First-principles data

Task: estimate the HSEsol result for the In$_{3}$Al$_{2}$P$_{5}$(010) surface (Cm) (6.1-Å-thick slab).
Answer: ionization potential 5.9 eV

Q: What does DFT (r2SCAN) give for Cd on the Sn site in ilmenite-type CaSnO$_{3}$ (1/6 substitution)?
A: The length of lattice vector a is 5.546 Å, the c is 15.34 Å, the average distance from the impurity site to the 6 nearest atoms is 2.209 Å and the lattice volume change on a per-atom basis is 1.123 %.

Q: What does DFT (r2SCAN) give for BaPdO$_{3}$ (P6$_{3}$mc)?
A: The C44 is 9.45 GPa and the Poisson's ratio (Voigt–Reuss–Hill average) is 0.330.

Task: estimate the PET-MAD-S 1.6 (machine-learned potential) result for Ag$_{6}$Cu (R-3m) (remark: without LO-TO splitting).
Answer: maximum zone-center phonon frequency (no LO-TO splitting) 194 cm-1

Q: What does MS-PBEl give for Ru on the Nb site in cubic double perovskite Sr$_{2}$AlNbO$_{6}$ (1/4 substitution)?
A: The total spin moment m$_{s}$ of the cell is 3 Bohr magnetons and the largest local spin magnetic moment μ$_{spin}$ is 1.926 Bohr magnetons.

Task: estimate the PET-MAD-S 1.6 (machine-learned potential) result for the (110) surface of Sc5Ru4In (P4/mmm) (9.1 Å film).
Answer: γ$_{surf}$ 1.9 J/m^2

Task: estimate the HISS result for the (001) surface of CaPbO3 (Pnma) (8.5 Å film).
Answer: conduction band minimum below the vacuum level 5.1 eV

Task: estimate the DFT (r2SCAN) result for the double perovskite La$_{2}$ZnRhO$_{6}$(010) surface (11.3-Å-thick slab).
Answer: mean nearest-neighbour distance 2.054 Å, z$_{max}$ − z$_{min}$ of the slab's atomic positions 10.43 Å and closest atom–atom distance 1.916 Å

Q: What does DFT (r2SCAN) give for the (100) surface of YRuSi (P4/nmm) (18.7 Å film)?
A: The E$_{vac}$ − E$_{F}$ is 3.7 eV.

Q: What does PET-OMAD-S (machine-learned potential) give for Sn$_{5}$Se$_{5}$S (C2/m) (remark: without LO-TO splitting)?
A: The maximum zone-center phonon frequency (no LO-TO splitting) is 165 cm-1.

Task: estimate the PET-MAD-S 1.6 (machine-learned potential) result for Mg$_{2}$Cd$_{3}$SSe$_{4}$ (R3m).
Answer: Hill-averaged shear modulus G$_{H}$ 16.80 GPa, VRH Young's modulus 45.35 GPa, C11 77.17 GPa, C12 38.64 GPa, C13 34.35 GPa and C33 83.88 GPa

Task: estimate the HSE06+D3(BJ) result for Sb on the Se site (site 2 of 2) in SeS (P2$_{1}$2$_{1}$2$_{1}$) (1/16 substitution).
Answer: theoretical largest energy gap near the Fermi level 1.267 eV, theoretical energy gap between occupied and unoccupied states 1.267 eV, total spin moment m$_{s}$ of the cell 1 Bohr magnetons and largest local spin magnetic moment μ$_{spin}$ 0.513 Bohr magnetons